H2 adsorbed on a full inhibitor layer of chlorotrimethylsilane (bound by SiMe3Cl → SiC3H9* + Cl*; 2.0 per nm²) on clean (110) facet of Mo (cell footprint 1.54 nm²) was studied in r2SCAN+rVV10 (remark: this method missed its lab check on layers' densities and losses), where its adsorption energy of the intact molecule, negative when bound equals -0.09 eV. the pre-reaction complex of the gas-phase reaction HfCl₄ + Si(NH₂)(OSiH₃)₃ → Hf(NH₂)Cl₃ + SiCl(OSiH₃)₃ (singlet; second reactant: a molecular model of an amino group on oxide; surface modeled: silicon oxynitride) was studied in ωB97X-D3(BJ), where its Hf–Cl distance (bond broken in the reaction) equals 2.42 Å, its MBO(Hf–Cl) for the bond broken during the reaction equals 0.94, its Si–N distance (bond broken in the reaction) equals 1.75 Å, its MBO(Si–N) for the bond broken during the reaction equals 1.09, its Hf-N bond distance (bond that forms during the reaction) equals 2.37 Å and its MBO of the Hf–N bond that forms in the reaction equals 0.45. Within optB88-vdW//rev-vdW-DF2, Al(CH₂CHCH₂)(ads) → Al(ads) + CH₂CHCH₂(ads) on RhAl(110) with mixed Al/Rh termination (remark: the same calculation in rev-vdW-DF2 missed its lab check) is found to have a forward barrier E_a,fwd, referenced to the adsorbed reactant of 0.72 eV. A nickel substitutional on silicon (NiSi) in ZrSi₂ (zirconium disilicide) (space group Cmcm) (Si 4c site with nearest-neighbor Si at 2.39 Å) was studied in r2SCAN meta-GGA, where its defect relaxation volume (216-site supercell) equals -0.9 Å^3, its shortest defect–Si distance equals 2.21 Å, its off-centre displacement of the Ni defect atom from its site equals 0.06 Å and its Bader net charge of the nickel atom forming the defect equals -1.05 e. Within r2SCAN+rVV10, HfCl4 adsorbed on a full inhibitor layer of trimethylamine (bound by NMe3 → C3H8N* + ½ H2; 3.2 per nm²), less one molecule per cell, on bare Ru(0001) (1.57 nm² cell) is found to have a closest approach of the molecule's Cl to any surface Ru atom of 2.47 Å, a closest approach of the molecule's Hf to any surface Ru atom of 2.65 Å, a z-position of the precursor Hf relative to the top heavy atom of the undisturbed layer of -0.7 Å and a net Bader charge on the adsorbed molecule of -0.49 e. Within rev-vdW-DF2//r2SCAN+rVV10, the reaction OH(surface) + 1/2 Br2(g) → Br(surface) + 1/2 O2(g) + 1/2 H2(g) on amorphous HfO2 with 6.7 OH per nm², after replacing 1.7 OH per nm² by Br (1.20 nm² cell) (remark: not checked against measurements; a rebuilt layer, which a real surface needn't reach; one patch of a glass that a learned potential made) is found to have an average reaction energy from zero to this coverage of 1.44 eV. Within optB88-vdW//rev-vdW-DF2, CH₃C(CH)NCHCHNC(CH₃)CH₃ adsorbed on NiAl(110) exposing both Al and Ni atoms (remark: the same calculation in rev-vdW-DF2 missed its lab check) is found to have an E_f [CH₄(g)/NH₃(g)/H₂(g) reference] of 7.94 eV. A Ga atom (bonded to 5 O; 2.39 Å from the defect) at interstitial H (charge -1; as a hydroxyl; nearest metals Ga at 2.4 Å, Zn at 2.5 Å, In at 3.1 Å, Ga at 3.4 Å and Zn at 3.7 Å) in amorphous multicomponent oxide with In, Ga and Zn cations in a mole ratio of 1:3:2 was studied in r2SCAN meta-GGA (remark: not checked against measurements; a learned potential made the glass; it may ionize in a larger cell; metals trap two of the electrons, and in HSE06 such forms are almost never as stable as charge +1; without the cell's charged background, about 0.2 eV higher per unit of positive charge; with the core hole its sign may differ), where its initial-state chemical shift of the Ga 1s binding energy from its mean in the defect-free film equals -0.05 eV and its initial-state gallium 1s core-electron binding energy minus that of the same atom without the defect equals 0.09 eV.